Compound & Symmetry & Functional & Remark & Result \\
\hline
AlMnB & C2/m, No. 12 & r²SCAN+rVV10 & - & energy of formation -0.22 eV/atom \\
tetragonal YSi$_2$ & - & PBEsol & - & energy of formation -0.63 eV/atom \\
AlReSi & P4/nmm, No. 129 & r²SCAN-L & doubtful & mean electron mass 0.52 m_e \\
USbSe & P4/nmm, No. 129 & SevenNet-0 (machine-learned potential) & - & energy of formation -0.84 eV/atom \\